r²SCAN+rVV10 gives one H2 molecule in La$_2$Si$_2$O$_7$ glass (at one cell's bottleneck, in a ring of 3 La, 1 Si and 4 O atoms, centred 1.73 Å from the nearest atom of the undisturbed glass, closest contact H to O 1.99 Å, at the transition state) (remark: a learned potential made the glass; bonds of the glass change; a lower path may be missing) a harmonic wavenumber of the guest with the glass held still (highest mode) of 4180 cm-1, a harmonic wavenumber of the guest with the glass held still (2nd highest mode) of 880 cm-1, a harmonic wavenumber of the guest with the glass held still (3rd highest mode) of 750 cm-1, a harmonic wavenumber of the guest with the glass held still (4th highest mode) of 660 cm-1 and a harmonic wavenumber of the guest with the glass held still (5th highest mode) of 540 cm-1.
RPBE on rescaled r²SCAN geometries gives (100) cleavage with Ru replacing Cu atoms at the fracture plane in Cu [No. 225] (1 Ru per 4 primitive in-plane unit cells (planar density 3.92 × 10¹⁴ cm⁻²), electrically neutral cell, fracture plane between layers initially 1.79 Å apart) (remark: the same calculation in r2SCAN missed its lab check; may be of another magnetic state) a change in the relaxed work of separation per Ru atom (its segregation energy from the crystal to the new surface, negative if it embrittles) of 0.68 eV and a relative change in the relaxed work of separation (from the pure crystal's) of 16.2 %.
r2SCAN meta-GGA predicts that a Ga atom (bonded to 5 O; to 4 O without the defect; 2.87 Å from the defect) at an O vacancy holding two H (charge +2; as one H on metal and a hydroxyl; the missing O was bonded to 3 Ga; nearest metals Ga at 1.8 Å, Ga at 1.8 Å, Ga at 2.3 Å, Ga at 2.9 Å and Ga at 3.3 Å) in Ga$_2$O$_3$ in the amorphous phase (remark: not checked against measurements; a learned potential made the glass; without the cell's charged background, about 0.2 eV higher per unit of positive charge; with the core hole its sign may differ) has an initial-state Ga 1s binding-energy shift (relative to its element's mean in the defect-free film) of 0.05 eV and an initial-state Ga 1s binding-energy shift (relative to the same atom without the defect) of -0.09 eV.
PBEsol on HSE06 geometries gives a Ba–Zr defect pair (BaHf–ZrHf) in m-HfO$_2$ (charge -1, spin 1/2, about C1 symmetry, nucleus: Hf with 7 O at 1.98 to 2.31 Å, 2.29 Å from the atom with the most spin) (remark: this charge is never the stable one; the isotropic part lacks core polarization) an isotropic ¹⁷⁷Hf hyperfine coupling a of -15.0 MHz and an axial ¹⁷⁷Hf hyperfine coupling b (A∥ = a + 2b) of -0.42 MHz.
r²SCAN-D4/SMD//B3LYP-D4 predicts that the Ge–Si oxidation reaction between ClO⁻ and the GeH$_2$(OH)–SiH$_3$ molecular cluster model of SiGe in aqueous solution (3 additional explicit water molecules, 1 M etchant, stepwise oxidation) (remark: this method missed its lab check; the change with temperature is unreliable; only the oxidant's O transfer was searched, and its Cl transfer may be much faster; ωB97M-V's barriers for Ge and SiGe are far above those from measured etch rates) has a log10 of the Eyring rate per bond in s⁻¹ (80 °C, 1 mol/L of etchant) of 4.8.
DFT (PBEsol) predicts that the band of the symmetric C-H stretch of CH3 bonded to Ga (one mode per cell) at the reacting site after the step GaMe3 → GaMe2* + Me* on bare Mo(110) (1.1 nm² cell) (remark: such values missed their lab check in r2SCAN+rVV10; the product may have lower forms) has a harmonic wavenumber of 2954 cm-1.
HSE06-D3(BJ)//r²SCAN+rVV10 with a ωB97M-V cluster correction predicts that the reaction O-Al(OMe)2* + H2O → O-Al(OH)(OMe)* + MeOH (co-reactant's ligand exchange; following O-H* + Al(OMe)3 → O-Al(OMe)2* + MeOH; the grafted Al is bonded to one O and one OH of the surface) on α-cristobalite SiO$_2$(101) with a single-silanol density of 4.9 nm⁻² (lateral cell size 1.63 nm²) (remark: r2SCAN+rVV10 missed its lab check on barriers; the path ends above the lowest product, and the step's own rise may be far lower) has an overall barrier (largest rise from any state to a later one, desorption included) of 2.03 eV.
HSE06 on r²SCAN geometries gives an O atom (bonded to 1 In, 1 Ga and 1 Zn; 3.30 Å from the defect) at interstitial H (charge -1; as a hydroxyl; nearest metals Zn at 2.5 Å, Zn at 2.6 Å, Zn at 2.6 Å, Ga at 2.7 Å and In at 2.7 Å) in amorphous In-Ga-Zn-O (In:Ga:Zn = 2:1:3) (remark: such values missed their lab check; a learned potential made the glass; it may ionize in a larger cell; metals trap two of the electrons, and in HSE06 such forms are almost never as stable as charge +1) a quadrupole coupling C_Q of ¹⁷O of 4.98 MHz.
HSE06 on r²SCAN+rVV10 geometries predicts that wurtzite AlN with Mg on 12.5% of the cation sites and Zr on 12.5% of the cation sites, with the dopants confined to every second basal plane (stress-free, Al36Mg6Zr6N48 cell, uniform polarization reversal through the layered hexagonal structure) has a computed band gap (at the transition state) of 2.44 eV.
HSE06 hybrid DFT gives a Re–H defect pair ($\mathrm{Re_{Mo}}$–$\mathrm{H_{i}}$) in 2H-MoS$_2$ (2H polytype, at the measured lattice, charge 0, Cs symmetry, local vibrational mode: the highest of 3, mainly a stretch of S-H) a harmonic wavenumber of 2302 cm-1.
r²SCAN with a full core hole predicts that an O atom (neighbours Zn at 1.91 Å (which has 4 O), Zn at 1.93 Å (4 O), In at 2.06 Å (5 O)) in amorphous In-Ga-Zn-O (In:Ga:Zn = 1:1:2) (pristine structure from quench run 7, 1 eV line broadening, absolute energy scale set by the measured peak of ZnO) (remark: such values missed their lab check; a learned potential made the glass) has an onset of the O K-edge absorption (where the cross-section reaches 0.25 Mb) of 531.42 eV, a centroid of the O K-edge absorption (over 528 to 548 eV) of 538.70 eV, a peak energy of the O K-edge absorption (1st of 4 peaks) of 534.4 eV, a peak energy of the O K-edge absorption (2nd of 4 peaks) of 537.9 eV, a peak energy of the O K-edge absorption (3rd of 4 peaks) of 541.3 eV and a peak energy of the O K-edge absorption (4th of 4 peaks) of 547.1 eV.
optB88-vdW on rev-vdW-DF2 geometries predicts that an ordered monolayer of the phosphonic acid C4H11O3P (R-PO(OH)2 → RPO3H* + ½ H2, R = butyl) on bare Pt(111) (3.75 molecules per nm², 1 per cell) (remark: not checked against measurements; noisy by about 0.05 eV) has a work function of the uncoated surface of 6.00 eV.